Hf2CoCuSn2 (No. 156) by HSE06 -> calculated band gap with SOC 0.00 eV
Mg2ZnIn3 (No. 8) by r2SCAN -> lightness (L*) 94, a* (CIELAB colour) -1, CIELAB b* (+ yellow, − blue) 1, C*ab 1
Ag2CuO2 (Immm) by r2SCAN+U -> average QTAIM atomic volume of Ag 16.8 Å3, average QTAIM atomic volume of Cu 10.0 Å3, average QTAIM atomic volume of O 10.6 Å3
Ag5Mn3Cl16 (No. 8) by r2SCAN+U+rVV10 -> total magnetic moment per atom 0.42 μ_B/atom
Sr2Pt2In3 (C2/m) by r2SCAN -> reflectivity (450 nm) 50 %, reflectivity (550 nm) 54 %, reflectivity (633 nm) 57 %, reflectivity (650 nm) 57 %
Fr2NiH6 (No. 225) by r2SCAN -> calculated band gap 3.81 eV
Cu2SnSe2S (Cmc21) by r2SCAN -> density of states at the Fermi energy 0.006 per eV per atom
Ba2ScRuO6 (No. 225) by r2SCAN -> linear pressure coefficient of Eg -10.0 meV/GPa, calculated volume deformation potential of the band gap aV 1.60 eV, calculated slope of the minimum direct gap vs. ln(V/V0) 1.36 eV, normalized volume derivative of the magnetic moment, (V/M)(dM/dV) 0.18, K 161 GPa
RaCu3O4 (No. 65) by r2SCAN+U -> total magnetic moment per atom 0.00 μ_B/atom
Nb4Re (R-3m) by r2SCAN -> plasma energy 6.27 eV, square root of the mean-square Fermi velocity 5.87 ×10⁵ m/s, ρ·λ 8.01 ×10⁻¹⁶ Ω m², minimum plasma frequency 5.74 eV, max. plasma freq. 6.51 eV, ρλ along the most favorable axis 7.30 ×10⁻¹⁶ Ω m²
C22H40N14S4 (No. 2) by r2SCAN+rVV10 -> shortest H–N bond length 1.01 angstrom, shortest C–H bond length 1.09 angstrom, shortest C–N bond length 1.33 angstrom, shortest C–S bond length 1.71 angstrom
C11H12O5 (No. 1) by r2SCAN+SOC -> r2SCAN band gap with spin-orbit coupling 3.74 eV
K3LiMg2Cl8 (No. 164) by r2SCAN+rVV10 -> formation energy per atom -2.19 eV/atom
In2TeSe2 (No. 109) by GW (G0W0@r2SCAN) -> calculated band gap 2.65 eV
NdZnAsO (No. 129) by r2SCAN shifted to the HSE06 gap -> n⊥c (λ = 589 nm) 3.35, c-axis refractive index at 589 nm 3.05
CaCu(CO3)2 (No. 2) by r2SCAN+U -> calculated Eg (direct) 2.30 eV